DFT results

| Compound | Space group | Method | Calculated density [g/cm³] | Formation energy with respect to competing phases [meV per atom] | Cohesive energy E<sub>c</sub> [eV atom⁻¹] |
|---|---|---|---|---|---|
| B2 Ge2 O7 | #5 | r²SCAN | 3.14 | 73 | 5.71 |